Simulation summary

Calculations on CdZn (space group #221) with vdW-DF-cx (remark: doubtful: the cell is unstable against strain in DFT) yield an elastic stiffness constant C11 of 66.29 GPa, an elastic stiffness constant C12 of 90.75 GPa and an elastic stiffness constant C44 of 2.23 GPa.
With mBEEF, we obtain for CoFe (space group #51) (remark: not the ground state) a net spin moment of 2.13 μB/atom. Measurements on CoFe (Pm-3m) find a saturation moment per atom of 2.4 μB (nearly complete atomic order).
With r2SCAN meta-GGA, we obtain for Cr2Cu2SbS6 (space group C2/m) (spins parallel) a largest on-site spin moment of 2.638 μB.
With HSE12s+SOC, we obtain for Sr2Ag2PSb (space group #187) (+4.5% biaxial strain in the (10-10) plane, other dimensions held) a strain-induced change in total energy of 32.74 meV/atom and a mean in-plane stress (negative in compression) of 3.980 GPa.
With HSE06+D3, we obtain for CB4Cl6O (space group R3m) (at 4 GPa) a relative volume variation of -22.40 %.
Calculations on Zr2GaB (space group #166) (-1% biaxial strain in the (11-20) plane) with optB88-vdW yield a mean density of states in a window of roughly ±0.2 eV centred on EF of 0.474 states/eV per atom and a Fermi velocity averaged over the Fermi surface of 4.599 10⁵ m/s.
Calculations on Bi2WO6 (space group #12) with r2SCAN meta-GGA yield an electron effective mass of 2.25 m_0.
With BEEF-vdW, we obtain for Pt3Ni5 (space group #123) a mean density of states in a window of roughly ±0.2 eV centred on EF of 1.513 states/eV per atom, a spin polarisation in the vicinity of the Fermi level of -69.08 %, a largest on-site spin moment of 0.739 μB, a magnetocrystalline anisotropy energy (positive for an easy axis) of 0.164 meV/atom, a magnetocrystalline anisotropy energy per unit volume (positive values favor an easy axis) of 2.015 MJ/m³ and an orbital moment of the most magnetic element of 0.047 μB.
With HSE06+D3(BJ), we obtain for Mo2TaSnS8 (space group Amm2) (remark: doubtful: it includes the strain energy of another functional's geometry) a formation energy of -0.68 eV per atom.
With HSE06 hybrid DFT, we obtain for reidite (ZrSiO4) (space group I41/a) a unit-cell parameter a of 4.730 Å, a c-axis lattice parameter of 10.49 Å, a ρ_calc of 5.188 g/cm3 and an average nearest-neighbor distance of 1.731 Å. When ZrSiO4 (I41/a) is measured, a = 4.73, c = 10.48 Å (scheelite type) and the density is 5.19 g/cm³ (scheelite type).
Calculations on Nb4Ag (space group #87) with DFT (PBEsol) yield a B0 of 166 GPa.
With HSE06 hybrid DFT, we obtain for Ge3AsO4F3 (space group #1) a calculated minimum direct band gap of 4.946 eV.
With GAM, we obtain for InGaZnO4 (space group #160) (-3% biaxial strain in the (11-20) plane) a strain-induced change in total energy of 15.99 meV/atom and a mean in-plane stress (negative in compression) of -6.684 GPa.
Calculations on La2SiO5 (space group C2/c) (+1.5% biaxial strain in the (001) plane) with DFT (PBEsol) (remark: without LO-TO splitting) yield a highest Γ-point phonon frequency of 908 1/cm.
Calculations on NiSnCl6 (space group #148) with SevenNet-0 (machine-learned potential) yield a frequency of the lowest Γ-point optical mode (negative values denote imaginary frequencies) of 90.05 1/cm.
Calculations on RbAgC2 (space group P42/mmc) with PET-OMAD-S (machine-learned potential) yield a Hill shear modulus of 11.70 GPa, a modulus of elasticity (Hill average) of 30.45 GPa, an elastic stiffness constant C11 of 156.0 GPa, an elastic stiffness constant C12 of 4.73 GPa, an elastic stiffness constant C13 of 7.21 GPa and an elastic stiffness constant C33 of 11.26 GPa.
Calculations on TiTaNiGe5 (space group #123) with HSE12 (remark: without LO-TO splitting) yield a highest Γ-point phonon frequency of 302 1/cm.
Calculations on ZrAu3 (space group #59) (-1.5% biaxial strain in the (010) plane) with DFT-LDA yield a mean density of states in a window of roughly ±0.2 eV centred on EF of 0.494 states/eV per atom.
With DFT (PBEsol), we obtain for PuPt (space group #166) (remark: not the ground state) a formation energy of -0.49 eV per atom.
Calculations on Pt2NiSn (space group P4/mmm) with MS1 (remark: doubtful: it includes the strain energy of another functional's geometry) yield a formation energy of -0.38 eV per atom.
With DFT (PBEsol), we obtain for BaMnNiAs2 (space group I-4m2) (spins up-up-down) a mean density of states in a window of roughly ±0.4 eV centred on EF of 0.779 states/eV per atom, a spin polarisation in the vicinity of the Fermi level of 6.09 % and a largest on-site spin moment of 2.710 μB.
Calculations on Mg2Cu4SiGeS6Se2 (space group #8) (at 15 GPa) with DSH yield a calculated electronic band gap of 2.41 eV.
With rev-vdW-DF2, we obtain for C4H9N (space group #14) (+4.5% shear strain between [100] and [010]) (remark: doubtful: the cell may not be fully relaxed) an electron effective mass of 2.21 m_0.
Calculations on C10H10Fe (space group P21/c) (at 2 GPa) with r2SCAN+D3(BJ) yield a calculated electronic band gap of 3.07 eV.